* Sn5Te4 (space group I4/mmm): r²SCAN density of states N(E) averaged over approximately EF ± 0.2 eV 0.377 states/eV per atom
* Heusler TiFe2Sn, -0.5% isotropic strain within the (001) plane: GGA-PBE (remark: doubtful) density of states N(E) averaged over approximately EF ± 0.2 eV 0.127 states/eV per atom
* bcc In: GGA-PBE density of states N(E) averaged over approximately EF ± 0.2 eV 0.501 states/eV per atom, average Fermi velocity 13.84 10⁵ m/s, c11 33.72 GPa, c12 34.33 GPa, c44 8.81 GPa
* Zn3Sb2 (space group Pn-3m), at 3 GPa: r²SCAN (remark: doubtful) density of states N(E) averaged over approximately EF ± 0.2 eV 0.249 states/eV per atom
* RuSi2 (space group Fm-3m): GGA-PBE density of states N(E) averaged over approximately EF ± 0.2 eV 0.778 states/eV per atom, average Fermi velocity 5.408 10⁵ m/s
* RuCoPdSi6 (space group Imm2): LAK density of states N(E) averaged over approximately EF ± 0.2 eV 0.186 states/eV per atom
* KVSe2 (space group R3m): vdW-DF2 density of states N(E) averaged over approximately EF ± 0.2 eV 1.049 states/eV per atom, average Fermi velocity 0.938 10⁵ m/s, spin polarisation near the Fermi level 100 %, highest spin magnetic moment among all atomic sites 2.159 μB
* TiNbAl6 (space group C2/m): LDA density of states N(E) averaged over approximately EF ± 0.2 eV 0.325 states/eV per atom
* SnIn2Te4, isolated sheet: r²SCAN density of states N(E) averaged over approximately EF ± 0.2 eV 0.221 states/eV per atom
* Pb2Si3C3Sn2 (space group R3m), lattice fixed to that of Ge2Si3C3Sn2: GGA-PBEsol density of states N(E) averaged over approximately EF ± 0.2 eV 0.227 states/eV per atom
* TaNb2WRu2 (space group P4mm), -0.75% isotropic strain within the (110) plane: r²SCAN density of states N(E) averaged over approximately EF ± 0.2 eV 0.778 states/eV per atom, energy difference ΔE with respect to the unstrained lattice 2.283 meV/atom, direction-averaged in-plane stress σip (positive for tension) -2.889 GPa
* NbO (space group Pm-3m), +2% biaxial strain in (001), no Poisson relaxation: LDA density of states N(E) averaged over approximately EF ± 0.2 eV 0.401 states/eV per atom
* δ-Sb2Te, +0.5% isotropic strain within the (0001) plane: revPBE (remark: doubtful) density of states N(E) averaged over approximately EF ± 0.2 eV 0.081 states/eV per atom
* δ-AuSn (space group P63/mmc): r²SCAN density of states N(E) averaged over approximately EF ± 0.2 eV 0.307 states/eV per atom, average Fermi velocity 11.86 10⁵ m/s
* NiCuAl4 (space group P4/mmm): LDA density of states N(E) averaged over approximately EF ± 0.2 eV 0.362 states/eV per atom
* SnCdTe2 (space group R-3m), at 3 GPa: GGA-PBEsol density of states N(E) averaged over approximately EF ± 0.2 eV 0.283 states/eV per atom, average Fermi velocity 7.141 10⁵ m/s